{"compound": "double perovskite CoFeLa2O6(11-20)", "space_group": "R-3, no. 148", "system": "10.9 Å film", "method": "PBEsol", "magnetic moment [μB per atom]": 0.52}
{"compound": "Ni2Fe2Mn", "space_group": "R-3m, no. 166", "method": "PBEsol", "magnetic moment [μB per atom]": 1.48}